Computed values

Crystal & Symmetry & System & Method & Remark & Result \\
\hline
Cl$_2$KO$_4$Sb$_3$ & No. 38 & - & AMSET without the carriers' screening of phonons (r2SCAN's bands fitted to HSE06's, with spin-orbit coupling) & - & electron mobility at 300 K (AMSET) 11 cm2/V·s; AMSET-calculated power factor (PF) at 300 K, maximised over electron concentration 2.2 μW/(cm K²); AMSET thermopower at n = 10¹⁹ cm⁻³ and T = 300 K -312 μV K⁻¹; peak dimensionless figure of merit for electron carriers at 300 K with an assumed phonon thermal conductivity κ$_{ph}$ 0.06; second-best-axis μ$_n$ at 300 K computed with AMSET 16 cm2/V·s; polar optical phonon scattering rate of electrons in the pure crystal at 300 K 175.4 per ps \\
Ba$_2$BiNbO$_6$ & No. 148 & - & r2SCAN+rVV10 & - & ΔE$_f$ -2.76 eV per atom \\
O$_4$SnZr & No. 13 & temperature: 300 & r2SCAN & - & max. principal κ$_L$ (300 K, BTE, r2SCAN) 14.04 W/m·K; lattice contribution to the thermal conductivity at 300 K (directional average, single isotope per element, r2SCAN + BTE) 12.67 W/m·K; Γ$_{4ph}$/Γ$_{total}$ of heat-carrying phonons at 300 K (r2SCAN, BTE) 2.8 %; phonon MFP at 50% of cumulative κ$_L$ at 300 K from the Boltzmann transport equation with r2SCAN 48.2 nm; BTE-calculated LTC along the a axis at 300 K using r2SCAN 13.83 W/m·K; lattice thermal conductivity along the b axis at 300 K (BTE, r2SCAN) 10.37 W/m·K \\
Br$_4$CsHg$_2$ & No. 1 & - & HSE06, with r2SCAN's spin-orbit correction & - & theoretical absorber energy bandgap (E$_g$) in the photodiode 2.92 eV \\
Co$_3$Nb$_2$V(20-21) surface & No. 194 & - & r2SCAN & - & E$_{surf}$ 2.85 J m⁻² \\
scheelite-type yttrium arsenate & No. 88 & - & r2SCAN+rVV10 & - & maximum acousto-optic figure of merit M$_2$ for longitudinal waves 0.17 10⁻¹⁵ s³/kg; largest Brillouin scattering figure of merit n⁷p²/ρv 9.7 10⁻⁹ m² s/kg; pressure coefficient of the mean refractive index 0.57 10⁻³ per GPa; max. stress optical coefficient (SOC) 4.15 per TPa \\
Mn2Pd6Cu & P42/mnm & - & r2SCAN+rVV10 & - & magnetization M 0.00 Bohr magnetons per atom \\
O$_{18}$Rh$_6$Sr$_5$(110) surface & No. 204 & - & r2SCAN & perhaps lowered by a distortion & E$_{surf}$ 0.99 J m⁻² \\